At the DD-PBE0 on HSE06 geometries level, a vacancy–Mg defect pair (V<sub>As</sub>–Mg<sub>Ga</sub>) in zinc-blende GaAs in F-43m, #216 (charge +1, spin 1/2, about C3v symmetry, nucleus: As with 4 Ga at 2.44 to 2.47 Å, 6.01 Å from the atom with the most spin, mean of 3 alike) (remark: this charge is never the stable one; not fully relaxed; the isotropic part lacks core polarization) shows an A<sub>iso</sub>(⁷⁵As) of 7.77 MHz and a ⁷⁵As anisotropic HFCC (A∥ − A<sub>iso</sub>)/2 of 3.14 MHz.